DFT results

At the r2SCAN with semicore states level, a Ga atom (bonded to 5 O at 1.82 to 2.28 Å) in amorphous InGaZnO4 (a-InGaZnO4) (defect-free, melt-quenched sample 2) (remark: such values missed their lab check; a learned potential made the glass) shows a gallium-71 quadrupolar coupling C_Q of 24.5 MHz.